{"formula": "Bi1 C2 Ga1 Sc6", "sg": "P4/mmm", "xc": "PBEsol", "mean density of states in a window of roughly ±0.2 eV centred on EF [states/eV per atom]": 0.496}
{"formula": "Hf1 Mo1 S4", "case": "free-standing 2D crystal, on the lattice of TiMoS4", "xc": "PBEsol", "electron work function [eV]": 6.09}
{"formula": "Al1 Cu1", "sg": "R-3m", "xc": "PBE", "lowest zone-center optical phonon frequency (negative if imaginary) [cm⁻¹]": 165.4}
{"formula": "osbornite (titanium mononitride)", "xc": "PBEsol", "mean density of states in a window of roughly ±0.2 eV centred on EF [states/eV per atom]": 0.404, "Fermi-surface average of vF [10⁵ m/s]": 7.330}